Os$_2$NiU (space group P4/mmm) by r2SCAN -> magnetization M 0.00 μB/atom